First-principles data

According to DD-r²SCAN, substitutional Cu (Cu_C) in cubic diamond (C) (net spin 3 μB at charge 0 and 2 μB at charge -1) (remark: such values missed their lab check) has a photoluminescence linewidth at 0 K for recombination of a conduction-band electron with the defect in charge state 0 of 0.20 eV and an emission FWHM at 0 K for hole capture in charge state -1 of 0.23 eV.

At the r²SCAN+rVV10 level, a surface Co atom (bonded to 9 Co, and to Mo of the adsorbate; 0.1 Å below the adsorbate-free surface's top heavy atom) beside the adsorbed product of the step MoO2Cl* → MoO2* + Cl* (earlier: MoO2Cl2 dissociates at its bond to Cl) on bare Co(0001) surface (coverage 1.19 per nm²) (remark: the product may have lower forms) shows a d_min(Co–Co) of 2.34 angstrom, a length of the longest cobalt–cobalt bond of 2.64 angstrom and a Co(surface)-Mo(adsorbate) bond distance of 2.34 angstrom.

At the r²SCAN level, the hcp-Ru(0001)/rocksalt-TaN(001) (4 atomic layers)/hcp-Ru(0001) junction (listed from the bottom up, matched at 15:10:15 surface cells, strained by up to 1.8%, each crystal's close-packed rows turned from the last one's by 4° then 4°) (remark: this method missed its lab check; an idealized interface) shows an adhesion energy between the TaN and the upper Ru of 3.80 J/m2.

According to HSE06 at r²SCAN's lattice, the Al–F complex (Al_Si–F_i) in 4H-SiC (4H polytype, charge 0, Cs symmetry) has a fluorine–carbon bond distance in the defect center of 1.431 angstrom and an aluminum–fluorine bond distance in the defect center of 1.729 angstrom.

According to r²SCAN, a Zn atom (bonded to 4 O; 2.98 Å from the defect) at an O vacancy holding one H (charge +1; as H on metal; the missing O was bonded to 1 In, 1 Ga and 1 Zn; nearest metals Ga at 1.7 Å, Zn at 2.1 Å, In at 2.3 Å, Zn at 2.8 Å and Zn at 3.0 Å) in InGaZnO4 in the amorphous phase (remark: such values missed their lab check; a learned potential made the glass) has a ⁶⁷Zn quadrupole coupling constant (C_Q) of 33.1 MHz and an EFG asymmetry parameter η of 0.68.

According to r²SCAN on r²SCAN+rVV10 geometries, a surface W atom (bonded to 2 H and 10 W; 0.1 Å above the adsorbate-free surface's top heavy atom) beside intact adsorbed H2 on bare W(110) surface (coverage 0.88 per nm²) (remark: partly dissociated, with a bond stretched by over 18%; at best metastable, as a reacted form is lower) has a ground-state QTAIM charge of W of 0.11 e and a final-state Bader charge of W, including the core-hole charge of -0.49 e.

At the transition-state theory on HSE06-D3(BJ)//r²SCAN+rVV10 level, tetrakis(dimethylamido)hafnium adsorbed on a full inhibitor layer of pivalic acid (bound by tBuCOOH + NH2* → C5H9O2* + NH3; 3.4 per nm²) on a-Si3N4 with 4.3 NH2/nm² and 4.3 NH/nm² (1.16 nm² cell, gas at 10 Pa) (remark: not checked against measurements; one patch of a glass that a learned potential made; the slab has a lower form; with estimated vibrations) shows a log10 of the equilibrium site occupancy (fraction of sites) by the intact molecule at 250 °C, neglecting reactions of -9.6.

At the r²SCAN+rVV10 level, the reaction Hf* + 4 Cl* + 4 HI(g) → Hf vacancy + HfI4(g) + 4 HCl(g) at a top Hf atom (originally bonded to 4 O and 3 Cl) on chlorinated m-HfO2(-111) with 9.2 Cl/nm² (1.31 nm² cell) (remark: this method missed its lab check on which materials etch; includes the strain of a crowded layer; may include a rearrangement of the surface) shows a ΔE_overall per atom removed of 2.06 eV.

At the LAK + Boltzmann transport with a constant mean free path level, LaOsSi3 (space group I4mm) (r2SCAN structure) (remark: the same calculation in r2SCAN missed its lab check) shows a normal Hall coefficient at 295 K (low field along a, negative for n-type conduction) of 1.56 ×10⁻¹⁰ m³/C, an ordinary weak-field Hall coefficient at 295 K with the field along the c axis (negative for electron-like carriers) of 1.39 ×10⁻¹⁰ m³/C and a direction-averaged ordinary low-field Hall coefficient RH at 295 K (negative for electrons) of 1.50 ×10⁻¹⁰ m³/C.

At the scalar-relativistic r²SCAN level, the isolated neutral Li–Kr diatomic system (lowest electronic state found, spin-unrestricted) shows an expectation value of S² at a separation of 0.8 Å of 0.75, an expectation value of S² at a separation of 0.9 Å of 0.75, an expectation value of S² at a separation of 1 Å of 0.75, an expectation value of S² at a separation of 1.1 Å of 0.75, an expectation value of S² at a separation of 1.2 Å of 0.75 and an expectation value of S² at a separation of 1.3 Å of 0.75.

According to LAK on r²SCAN geometries, an In atom (bonded to 6 O; 3.01 Å from the defect) at interstitial H (charge -1; as a hydroxyl; nearest metals Ga at 2.3 Å, Zn at 2.5 Å, Ga at 2.6 Å, In at 2.8 Å and In at 2.8 Å) in amorphous In-Ga-Zn oxide (In:Ga:Zn = 3:2:1) (remark: such values missed their lab check, which had only other elements; a learned potential made the glass; metals trap two of the electrons, and in HSE06 such forms are almost never as stable as charge +1; includes a lasting rearrangement of the glass; the sign means little, as η is near 1) has a ¹¹⁵In quadrupolar coupling constant C_Q of -322 MHz.

According to rev-vdW-DF2, solid W(C11H11)(allyl)(CO)2 (C11H11 has SMILES Cc1ccc(C)[c-]2cccc12) (molecular crystal, space group P21/c, 4 formula units per primitive cell, hypothetical packing copied from the Mo analogue) (remark: this method missed its lab check on differences between like compounds; this functional's sublimation energies depend on the pseudopotentials) has a static energy of sublimation ΔE_sub, phonons and molecular vibrations excluded of 122.8 kJ/mol, a subl. enthalpy (298 K, ΔE_static − 2RT approximation) of 117.9 kJ/mol, a ΔE (crystal → unrelaxed gas-phase molecules) of 125.6 kJ/mol and an energy of the gas-phase optimised molecule relative to the isolated molecule in its crystal conformation of -2.7 kJ/mol.

At the HSE06 ΔSCF level, a Hf atom (bonded to 5 O at 1.93 to 2.25 Å; 2.4 Å from the defect's centre; 0.5 Å into the amorphous HfO2 from the interface) at an O vacancy with added 2 H (charge +4; 1.2 Å into the amorphous InGaZn4O7 from the interface) in a stack of bilayer of a-HfO2 on top of a-InGaZn4O7 (remark: atoms' shifts narrowly missed their lab check; one small model of the interface; includes a wider rearrangement of the stack; the passivant doesn't stay bonded at the defect; the frozen core made Hf's shifts 21% too large in test molecules) shows an EB − ⟨EB⟩ for Hf 4f (average taken inside the amorphous HfO2 without the defect) of 0.86 eV.

According to r²SCAN, Ru (space group P63/mmc) (in shear on (10-10) along [0001], other stresses relaxed) (remark: this method missed its lab check) has an ideal shear strength (first maximum of the true stress) of 19.1 GPa and a theoretical shear strength normalised by the shear modulus of 0.096.

According to RPBE on r²SCAN+rVV10 geometries, the Rh(111)/Pca2_1-Hf0.5Zr0.5O2(111)/Rh(111) junction in short circuit (8 cation planes thick, ordered alloy, fcc Rh strained to fit the film, abrupt single-domain model, polarization counted from cubic fluorite) (remark: the same calculation in HSE06 missed its lab check) has an n-type Schottky barrier with polarisation pointing away from the interface of 1.86 eV, an electron SBH at the interface on the head side of the polarization vector of 1.96 eV, a hole injection barrier at the electrode from which the polarization points away of 2.28 eV and an EF − EV at the interface that the polarisation points towards of 2.18 eV.

At the ωB97M-V//ωB97X-D3(BJ) level, the gas-phase abstraction NbCl5 + CH3 → NbCl4 + CH3Cl shows an Eckart tunnelling correction κ for the highest-energy TS at 100 °C of 1.2, an Eckart tunnelling correction κ for the highest-energy TS at 200 °C of 1.1, an Eckart tunnelling correction κ for the highest-energy TS at 300 °C of 1.1 and an Eckart tunnelling correction κ for the highest-energy TS at 400 °C of 1.1.

According to ωB97M-V//ωB97X-D3(BJ), dissociative ionization of gaseous MoBr2(CO)2 into MoBr(CO)2 + Br⁺ + 2 e⁻ by electron impact (remark: not checked against measurements; a ground state's spin is unsure) has a thermochemical threshold Eth(0 K) of 15.04 eV.

According to B3LYP-D4/C-PCM, the second transition state in the aqueous cleavage of the Hf-O bond of Hf(OH)3-OZr(OH)3 (a cluster model of doped or mixed HfO2) by HF2⁻ (3 further explicit waters, etchant at 1 mol/L, a path on which the metal first binds the new group; at this point: Hf-F forms and H transfer) has a Hf-O bond distance (bond to the leaving group) of 1.976 angstrom, an imaginary frequency (absolute value) of 74 cm-1, a d(Hf–F) of the forming bond of 3.343 angstrom and an angle between the incoming and leaving groups at the reaction center of 67 degrees.

According to RPBE ΔSCF on r²SCAN+rVV10 geometries, a Si atom (bonded to 3 H, and to 3 Cu of the surface) of intact adsorbed SiH3 on bare Cu(111) surface (coverage 1.14 per nm²) (remark: not checked against measurements) has a work-function-corrected Si 2p3/2 binding energy shift vs. Si with 4 bonded H neighbours in SiH4 vapour (Φ of the adsorbate-free surface added) of -2.85 eV.

According to LAK on r²SCAN geometries, an In atom (bonded to 5 O at 2.02 to 2.28 Å) in amorphous In-Ga-Zn-O (In:Ga:Zn = 10:1:1) (defect-free, quenched sample 3) (remark: such values missed their lab check, which had only other elements; a learned potential made the glass) has a ¹¹⁵In quadrupolar coupling constant C_Q of -354 MHz.

At the ωB97M-V//r²SCAN+rVV10 level, O2 on the 2×1 reconstructed Ge(100) surface terminated by one Cl per dimer atom (coverage 0.78 per nm², intact) (remark: not checked against measurements; distant slab atoms move, so it may depend on the cell's size; at best metastable, as a reacted form is lower in r2SCAN+rVV10; a bond of the surface opens) shows a ΔE_ads (negative means binding) of -0.45 eV.

At the r²SCAN level, wurtzite Al0.75Sc0.25N with 4.17% Ca on the cation sublattice and 4.17% O on the anion sublattice (stress-free, one quasi-random Al34Sc12Ca2N46O2 cell, single domain) (remark: the same calculation in r2SCAN+rVV10 missed its lab check) shows a piezoelectric strain constant d33 of 14.9 pm/V, a piezoelectric strain constant d31 of -5.6 pm/V, a piezoelectric strain constant d15 of -2.8 pm/V and an effective thin-film piezoelectric constant d33,f, clamped in plane, along c of 9.07 pm/V.

According to rev-vdW-DF2//r²SCAN+rVV10, the reaction Si3H8(g) → Si2H5* + SiH3* (dissociative adsorption) at the two atoms of the upper terrace's last dimer (bare Si and bare Si) on otherwise H-covered Si(001)-2×1 with rebonded SB steps (4.73 nm² cell) (remark: not checked against measurements) has an energy of adsorption before reaction, with negative values for bound states of -0.52 eV and an E(product) − E(separated reactants) of -2.47 eV.

According to r²SCAN-D4//ωB97X-D3(BJ), the gas-phase dissociation Si(OMe)3(OiPr) → Si(OMe)2(OiPr) + OCH3 (remark: not checked against measurements) has a bond strength (BDE, 0 K) of 4.96 eV.

According to HISS, the N-for-O substitution in amorphous In-Ga oxide with 1 In to every 5 Ga (at an O site originally bonded to Ga at 1.91 Å, Ga at 2.06 Å, Ga at 2.07 Å, In at 2.33 Å) (remark: a learned potential made the glass; not checked against measurements, and a related check on crystals missed; a single hole may be bound too weakly; one site in one model) has an effective U of the defect of -0.39 eV.

At the optB88-vdW//rev-vdW-DF2 level, CHC* → CH* + C* on Si-terminated NiSi2(111) (remark: not checked against measurements) shows a reaction energy for separately adsorbed reactants and products of 1.17 eV.

At the r²SCAN level, Cl incorporated on the Si sublattice (Cl_Si) in niobium silicide NbSi2 (space group P6222) shows a point-defect relaxation volume from a 243-site supercell calculation of 3.1 Å^3, a minimum interatomic distance between the defect atom and Nb of 2.58 angstrom, an off-centre displacement of the Cl defect atom from its site of 0.06 angstrom and a net atomic charge of the Cl defect atom from Bader analysis of -0.77 e.

At the B2GP-PLYP-D3(BJ)//ωB97X-D3(BJ) level, the gas-phase dissociative electron attachment e⁻ + MoO(OEt) → MoO + OEt⁻ (remark: not checked against measurements) shows a thermochemical threshold Eth(0 K) of 3.05 eV.

According to r²SCAN, He at an interstitial site (He_i) in wurtzite AlN (in the lowest form on its migration path) (remark: not checked against measurements) has a relaxation volume in charge state 0 of 3.1 Å^3.

At the LDA level, NaCl-type Al0.83Sc0.17N with Y substituting 4.17% of the cations (stress-free, one quasi-random Al38Sc8Y2N48 cell) (remark: not checked against measurements) shows a lattice parameter a of 4.143 angstrom.

At the RPBE//r²SCAN+rVV10 level, the reaction O-H* + SiH3(NiPr2) → O-SiH2(NiPr2)* + H2 (first ligand exchange) on α-cristobalite SiO2(101) with 4.9 single silanols per nm² (1.63 nm² cell) (remark: not checked against measurements) shows an energy change on reactant adsorption (adsorbed minus separated) of 0.24 eV, a net energy change from isolated reactants to isolated products of -0.46 eV, a reaction energy from separated reactants to separated products at the most favorable site found of -0.62 eV, an energy of reaction with all products still adsorbed, relative to the isolated reactants of -0.44 eV and an energy required to desorb the gaseous product of -0.02 eV.

At the HSE06 level, an O vacancy in amorphous In-Ga-Zn oxide (In:Ga:Zn = 4:1:1) (mean over 4 sites with 3 In + 1 Ga around the O site) (remark: a learned potential made the glass; not checked against measurements) shows a lowest single-hop barrier, charge +2, vacancy moving of 0.52 eV.